Simulation summary

At the DFT-HSE06 level, rock-salt scandium antimonide (Fm-3m, #225) shows a calculated energy gap of 0.0 eV.